r2SCAN shifted to the HSE06 gap predicts that AgInSe2O6 [Pnma] has a n(0) of 1.89, an electronic contribution to the dielectric constant of 3.57, a refractive index at a wavelength of 589 nm of 1.92, a birefringence Δn at long wavelengths of 0.092, a Δn at 589 nm of 0.100 and an Abbe number (ν_d) of 37.
r2SCAN+U shifted to the HSE06 gap predicts that USr2CsO5 [Immm] has a n(0) of 1.88, an electronic contribution to the dielectric constant of 3.53, a refractive index at a wavelength of 589 nm of 1.91, a birefringence Δn at long wavelengths of 0.075, a Δn at 589 nm of 0.081 and an Abbe number (ν_d) of 37.
r2SCAN+rVV10 shifted to the HSE06 gap gives Ga2Fr2As2Se [C2/m] a n(0) of 2.76, an electronic contribution to the dielectric constant of 7.63, a refractive index at a wavelength of 589 nm of 3.25, a birefringence Δn at long wavelengths of 0.255, a Δn at 589 nm of 0.382 and a photon energy hν at the 1 per micron onset of direct absorption of 1.53 eV.
r2SCAN+rVV10 shifted to the HSE06 gap predicts that CrKP2Se5S2 [C2] has a n(0) of 2.47, an electronic contribution to the dielectric constant of 6.12, a refractive index at a wavelength of 589 nm of 2.70, a birefringence Δn at long wavelengths of 0.217, a Δn at 589 nm of 0.324 and a photon energy hν at the 1 per micron onset of direct absorption of 2.67 eV.
r2SCAN+U shifted to the HSE06 gap predicts that Co2SrO4 [Pmmn] has a n(0) of 2.16, an electronic contribution to the dielectric constant of 4.66, a refractive index at a wavelength of 589 nm of 2.24, a birefringence Δn at long wavelengths of 0.129, a Δn at 589 nm of 0.152 and an Abbe number (ν_d) of 20.
r2SCAN shifted to the HSE06 gap gives CaMg2S3O12 [P63/m] a n(0) of 1.58, an electronic contribution to the dielectric constant of 2.49, a refractive index at a wavelength of 589 nm of 1.59, a birefringence Δn at long wavelengths of 0.021, a Δn at 589 nm of 0.022 and an Abbe number (ν_d) of 87.
r2SCAN shifted to the HSE06 gap predicts that V2ZnO6 [C2/c] has a n(0) of 2.44, an electronic contribution to the dielectric constant of 5.97, a refractive index at a wavelength of 589 nm of 2.58, a birefringence Δn at long wavelengths of 0.321, a Δn at 589 nm of 0.385 and an Abbe number (ν_d) of 14.
r2SCAN shifted to the HSE06 gap gives Pu3BiRb4O12 [I4/mmm] a n(0) of 2.37, an electronic contribution to the dielectric constant of 5.62, a refractive index at a wavelength of 589 nm of 2.86, a birefringence Δn at long wavelengths of 0.117, a Δn at 589 nm of 0.048 and a photon energy hν at the 1 per micron onset of direct absorption of 2.07 eV.
r2SCAN+rVV10 shifted to the HSE06 gap predicts that C22H28MnN6O10S2 [P-1] has a n(0) of 1.72, an electronic contribution to the dielectric constant of 2.95, a refractive index at a wavelength of 589 nm of 1.75, a birefringence Δn at long wavelengths of 0.338, a Δn at 589 nm of 0.377 and a photon energy hν at the 1 per micron onset of direct absorption of 4.40 eV.
r2SCAN shifted to the HSE06 gap predicts that Rb2Pu3RuO12 [P2] has a n(0) of 2.35, an electronic contribution to the dielectric constant of 5.51, a refractive index at a wavelength of 589 nm of 2.64, a birefringence Δn at long wavelengths of 0.137, a Δn at 589 nm of 0.324 and a photon energy hν at the 1 per micron onset of direct absorption of 1.91 eV.
r2SCAN+U shifted to the HSE06 gap predicts that MnV4O12 [P1] has a n(0) of 2.53, an electronic contribution to the dielectric constant of 6.41, a refractive index at a wavelength of 589 nm of 2.70, a birefringence Δn at long wavelengths of 0.236, a Δn at 589 nm of 0.289 and an Abbe number (ν_d) of 11.
r2SCAN+rVV10 shifted to the HSE06 gap gives PbK2Cl8 [C2/m] a n(0) of 1.77, an electronic contribution to the dielectric constant of 3.12, a refractive index at a wavelength of 589 nm of 1.84, a birefringence Δn at long wavelengths of 0.254, a Δn at 589 nm of 0.322 and an Abbe number (ν_d) of 10.
r2SCAN shifted to the HSE06 gap gives PbTa3P6O24 [R3] a n(0) of 1.79, an electronic contribution to the dielectric constant of 3.19, a refractive index at a wavelength of 589 nm of 1.84, a birefringence Δn at long wavelengths of 0.005, a Δn at 589 nm of 0.004 and a photon energy hν at the 1 per micron onset of direct absorption of 3.29 eV.
r2SCAN+rVV10 shifted to the HSE06 gap gives NpCa2Cs3Se6 [C2/m] a n(0) of 2.32, an electronic contribution to the dielectric constant of 5.37, a refractive index at a wavelength of 589 nm of 2.93, a birefringence Δn at long wavelengths of 0.100, a Δn at 589 nm of 0.806 and a photon energy hν at the 1 per micron onset of direct absorption of 1.84 eV.
r2SCAN shifted to the HSE06 gap predicts that Ta2CaRb2O7 [I4/mmm] has a n(0) of 1.94, an electronic contribution to the dielectric constant of 3.76, a refractive index at a wavelength of 589 nm of 1.98, a birefringence Δn at long wavelengths of 0.055, a Δn at 589 nm of 0.056 and an Abbe number (ν_d) of 33.
r2SCAN shifted to the HSE06 gap gives HfGaBiO5 [C2/c] a n(0) of 2.17, an electronic contribution to the dielectric constant of 4.69, a refractive index at a wavelength of 589 nm of 2.24, a birefringence Δn at long wavelengths of 0.080, a Δn at 589 nm of 0.078 and an Abbe number (ν_d) of 21.